- Mo6Ta5Nb (No. 71), at 9 GPa: HSE06 hybrid DFT calculated energy band gap 0.0 eV